cyclo-CH2CH2CHCHCH adsorption structure on CoSi2(110) with Co/Si surface termination by rev-vdW-DF2 => net atoms-in-molecules (AIM) charge of the adsorbate -0.67 e, ΔΦ upon adsorption (1 adsorbate per 1.21 nm²) -0.59 eV, top harmonic vibrational frequency of the adsorbed species 3084 cm^-1
Ru (space group P6_3/mmc, no. 194), [1-210] step (for a miscut toward (10-10)) on the (10-11) surface, monolayer-high step on the unreconstructed (40-43) vicinal surface, 18.2 Å wide terraces with closely spaced top two planes, edge termination second lowest in PBEsol energy, with 6-fold coordinated Ru as its least coordinated atom by RPBE on rescaled PBEsol geometries (remark: the same calculation in r2SCAN+rVV10 missed its lab check; depends on the convention for the terraces' area, here their perpendicular projection) => ledge formation energy per edge repeat unit 668 meV, step energy per unit length 245.0 meV/Å
hydroxylated monoclinic HfO2(-111), with 2.3 terminal OH and 2.3 bridging OH per nm², reaction O-H* + AlEt3 → O-AlEt2* + C2H6 (first ligand exchange), 1.31 nm² cell by HSE06-D3(BJ)//r2SCAN+rVV10 (remark: r2SCAN+rVV10 missed its lab check on barriers; other bonds change too) => activation barrier from the adsorbed state 0.51 eV, relative energy of the transition state (zero = separated reactants) -1.76 eV, reverse activation barrier measured from the adsorbed final state 0.91 eV
N_i in a supercell of m-HfO2(010) between Pt(111) electrode slabs, 1.2 Å from the outermost atomic plane of the electrode at interface 1, 9.4×10¹³ cm⁻² by DFT-PBEsol (remark: one site in one model) => number of electrons donated to the metal gate by the defect, Bader partitioning -0.83, charge state of the N atom by Bader charge partitioning -0.97 e